Calculated properties

Q: What does r2SCAN+D3(BJ)-ATM give for a neutral Ga monovacancy in Cu2GaAlSe4 (I-4, No. 82) (40-atom supercell, elemental reference states) (remark: doubtful: it includes the strain energy of another functional's geometry)?
A: The energy of formation is 2.82 eV.

Q: What does PW91 give for a neutral In monovacancy in CuZn2InSe4 (I-42m, No. 121) (32-atom supercell, elemental reference states) (remark: doubtful: it includes the strain energy of another functional's geometry)?
A: The energy of formation is 2.57 eV.

Q: What does PBEsol give for a neutral Si monovacancy (site 4 of 4) in SnSi4C5 (Cm, No. 8) (30-atom supercell, elemental reference states)?
A: The energy of formation is 8.21 eV.

Task: estimate the r2SCAN result for a neutral Hf monovacancy (4-fold site) in Hf8C5 (R-3m, No. 166) (in the carbon-rich limit, using a cell of 26 atoms) (remark: doubtful: it includes the strain energy of another functional's geometry).
Answer: energy of formation 4.75 eV

Q: What does MACE-MPA-0+D3(BJ) (machine-learned potential) give for a neutral Cu monovacancy (site 2 of 2) in MgCu2SnTe4 (I-4, No. 82) (32-atom supercell, elemental reference states)?
A: The energy of formation is 0.28 eV.

Q: What does MACE-MPA-0 (machine-learned potential) give for a neutral W monovacancy in Ta2W (P4/mmm, No. 123) (in the tungsten-rich limit, using a cell of 24 atoms)?
A: The energy of formation is 2.95 eV.

Q: What does PBEsol give for a neutral Si antisite on the Ge site in WGeSi (I4mm, No. 107) (27-atom supercell, elemental reference states) (remark: doubtful: it includes the strain energy of another functional's geometry)?
A: The energy of formation is -0.54 eV.

Q: What does PET-OMat-S (machine-learned potential) give for a neutral Mo monovacancy in MoVSTe3 (P3m1, No. 156) (24-atom supercell, elemental reference states) (remark: doubtful: it includes the strain energy of another functional's geometry)?
A: The energy of formation is 2.63 eV.

Task: estimate the PBEsol result for a neutral Cu monovacancy in cupric oxide (P42/mmc, No. 131) (in the copper-rich limit, using a cell of 32 atoms).
Answer: energy of formation 1.41 eV

Task: estimate the PET-MAD-S 1.6 (machine-learned potential) result for a neutral Ga antisite on the Al site (site 3 of 5) in GaAl5P3As3 (P3m1, No. 156) (48-atom supercell, elemental reference states).
Answer: energy of formation 0.36 eV

Q: What does LDA give for the neutral Sn self-interstitial in SnSi5N8 (Pm, No. 6) (28-atom supercell, elemental reference states) (remark: doubtful: it includes the strain energy of another functional's geometry)?
A: The energy of formation is 3.86 eV.

Task: estimate the r2SCAN result for a neutral N monovacancy (site 1 of 4) in GeSi2N4 (Cc, No. 9) (28-atom supercell, elemental reference states) (remark: doubtful: it includes the strain energy of another functional's geometry).
Answer: energy of formation 4.49 eV

Task: estimate the r2SCAN result for a neutral H monovacancy (site 3 of 4) in CaMgH4 (P21/m, No. 11) (24-atom supercell, elemental reference states) (remark: doubtful: it includes the strain energy of another functional's geometry).
Answer: energy of formation 1.43 eV

Q: What does MACE-MPA-0 (machine-learned potential) give for a neutral Al monovacancy in GaAlNP (Pmm2, No. 25) (32-atom supercell, elemental reference states)?
A: The energy of formation is 3.19 eV.

Task: estimate the PET-OMat-S (machine-learned potential) result for a neutral P vacancy in Cs4PBr (R-3m) (24-atom cell, from the pure elements).
Answer: energy of formation 1.18 eV

Q: What does MACE-MPA-0 (machine-learned potential) give for a neutral N-on-Si antisite in β-Si3N4 (P63/m) (28-atom cell, N-rich)?
A: The energy of formation is 7.65 eV.

Task: estimate the PBE result for a neutral S antisite on the Se site in Zn2SSe (P-4m2, No. 115) (32-atom supercell, elemental reference states).
Answer: energy of formation -0.23 eV

Q: What does PBEsol give for the neutral O self-interstitial in CdZnIn4O8 (F-43m, No. 216) (28-atom supercell, elemental reference states) (remark: doubtful)?
A: The energy of formation is 1.45 eV.

Task: estimate the PBEsol result for a neutral Pt vacancy in BaPtSi3 (I4mm) (25-atom cell, from the pure elements).
Answer: energy of formation 3.42 eV

Q: What does PBEsol give for a neutral O monovacancy in niobium monoxide (Pm-3m, No. 221) (in the niobium-rich limit, using a cell of 24 atoms)?
A: The energy of formation is 1.79 eV.

Q: What does LDA give for a neutral Si-on-Ge antisite (site 2 of 5) in SiGe5N8 (Pm) (28-atom cell, from the pure elements) (remark: doubtful: it includes the strain energy of another functional's geometry)?
A: The energy of formation is -2.09 eV.

Q: What does SevenNet-l3i5+D3(BJ) (machine-learned potential) give for a neutral O monovacancy (site 1 of 8) in HfZrTi2O8 (Cm, No. 8) (36-atom supercell, elemental reference states)?
A: The energy of formation is 4.88 eV.

Task: estimate the r2SCAN+D3(BJ)-ATM result for a neutral Te monovacancy in a sheet of TiSTe (+3% in-plane biaxial strain, 36-atom supercell, referenced to the pure elements) (remark: doubtful: it includes the strain energy of another functional's geometry).
Answer: energy of formation 1.53 eV

Q: What does PBEsol give for a neutral Ca-on-Hg antisite in SrCa3Hg2Sn2 (P-4m2) (32-atom cell, from the pure elements) (remark: doubtful: it includes the strain energy of another functional's geometry)?
A: The energy of formation is 0.72 eV.

Task: estimate the PET-OMat-S+D3(BJ) (machine-learned potential) result for a neutral Ga interstitial in InGa2AlAs4 (R3m) (32-atom cell, from the pure elements).
Answer: energy of formation 2.06 eV

Task: estimate the r2SCAN result for a neutral interstitial O atom in ZrTi4N5 (I4/m, No. 87) (30-atom supercell, elemental reference states).
Answer: energy of formation 1.06 eV

Q: What does PBE+D3(BJ) give for a neutral Te antisite on the Ge site in gallium germanium telluride (R-3m, No. 166) (24-atom supercell, elemental reference states)?
A: The energy of formation is 1.37 eV.

Q: What does PBE give for a neutral Sn antisite on the Ge site in SnGe2SiO8 (C2/m, No. 12) (36-atom supercell, elemental reference states) (remark: doubtful: it includes the strain energy of another functional's geometry)?
A: The energy of formation is 1.35 eV.

Q: What does PET-OMat-S (machine-learned potential) give for a neutral Te antisite on the Sb site (site 1 of 3) in a sheet of BiSb3Te6 (20-atom supercell, elemental reference states)?
A: The energy of formation is 0.87 eV.

Task: estimate the LDA result for a neutral Cd monovacancy (next to 2 S and 2 Se) in Cd2Zn2S3Se (Pmm2, No. 25) (32-atom supercell, elemental reference states).
Answer: energy of formation 3.16 eV

Q: What does r2SCAN give for a neutral W monovacancy in WMoSi4 (P21/m, No. 11) (24-atom supercell, elemental reference states)?
A: The energy of formation is 3.49 eV.

Task: estimate the MACE-MPA-0 (machine-learned potential) result for a neutral Cl monovacancy (7-fold site) in CsKCl2 (P21/m, No. 11) (32-atom supercell, elemental reference states).
Answer: energy of formation 3.23 eV